formula & symmetry & case & functional & remark & result & experiment \\
\hline
Mg2Sn2As3 & R3m & -1% biaxial strain in the (10-10) plane & PBEsol & - & density of states N(E) averaged over approximately E$_F$ ± 0.2 eV 0.314 states/eV per atom & - \\
Ru$_2$WZr$_3$Si$_3$ & Amm2, orthorhombic & +1.5% biaxial strain in the (001) plane & PBE & - & density of states N(E) averaged over approximately E$_F$ ± 0.2 eV 0.410 states/eV per atom; E$_{strained}$ − E$_{unstrained}$ 7.643 meV atom⁻¹; average in-plane normal stress (+ tensile, − compressive) 4.777 GPa & - \\
Al$_3$As$_2$P & P3m1, trigonal & - & PET-MAD-S 1.6 (machine-learned potential) & - & elastic tensor component C$_{44}$ 36.90 GPa; ν (Hill average) 0.254; empirically predicted hardness H$_V$ 6.348 GPa; isotropic aggregate V$_P$ 6.236 km s⁻¹; transverse wave speed c$_T$ in a polycrystalline solid 3.581 km s⁻¹; Debye temperature from elastic constants 422.0 K & - \\
ordered Hf$_{0.5}$Zr$_{0.5}$Se$_2$ & Pc, monoclinic & - & HSE06@PBE & - & computed energy gap 1.61 eV & - \\
cadmium tin phosphide chalcopyrite & - & - & LDA & - & elastic tensor component C$_{33}$ 95.50 GPa; elastic tensor component C$_{44}$ 44.86 GPa; ν (Hill average) 0.289; isotropic aggregate V$_P$ 4.750 km s⁻¹; transverse wave speed c$_T$ in a polycrystalline solid 2.586 km s⁻¹; Debye temperature from elastic constants 296.1 K & Debye temperature 264 K (chalcopyrite) \\
Sn$_4$PbSe$_5$ & I4/mmm, tetragonal & +2.4% uniaxial strain along [100], other dimensions held & PBE & - & E$_{strained}$ − E$_{unstrained}$ 3.963 meV atom⁻¹; uniaxial stress (tension positive) 1.819 GPa & - \\
Al$_2$InAs$_3$ & P3m1, trigonal & - & HSE06 & - & computed energy gap 1.58 eV & - \\
SnPtS4 & - & sheet & BLYP & - & computed min. direct gap 1.659 eV & - \\
NbTaCN & Pm, monoclinic & +2% biaxial strain in the (001) plane & PW91 & - & density of states N(E) averaged over approximately E$_F$ ± 0.2 eV 0.580 states/eV per atom; E$_{strained}$ − E$_{unstrained}$ 18.93 meV atom⁻¹; average in-plane normal stress (+ tensile, − compressive) 12.93 GPa & - \\
ordered PbZr$_{0.5}$Ti$_{0.5}$O$_3$ & Pmm2, orthorhombic & +2.4% biaxial strain in the (010) plane, other dimensions held & PBE & - & mean nearest-neighbour (NN) spacing 2.042 Å; shortest Ti–X distance (X in the first shell) 1.733 Å; first-shell Ti bond distance (max.) 2.109 Å & - \\
Ag$_4$Co & P$\bar{1}$, triclinic & - & PBEsol & - & volume 15.5 Å3/atom & - \\
Sn$_2$NiPtHf$_2$ & R3m, rhombohedral & -0.75% biaxial strain in the (0001) plane & PBEsol & - & E$_{strained}$ − E$_{unstrained}$ 1.970 meV atom⁻¹; average in-plane normal stress (+ tensile, − compressive) -2.105 GPa & - \\
PdPtTi$_2$Si$_2$ & Pmn2$_1$, orthorhombic & +1.2% uniaxial strain along [001] & PBEsol & - & computed energy gap 0.00 eV & - \\
MoVSe$_4$ & P$\bar{6}$m2, hexagonal & - & SevenNet-l3i5 (machine-learned potential) & doubtful: it includes the strain energy of another functional's geometry & enthalpy of formation -0.70 eV per atom & - \\
InBP$_2$ & R3m, rhombohedral & - & PBEsol & - & lowest zone-center optical phonon frequency (negative if imaginary) 81.26 cm-1 & - \\
PbTiBa$_2$O$_6$ & Amm2, orthorhombic & +1.5% biaxial strain in the (001) plane & PBE & - & volume 15.5 Å3/atom & - \\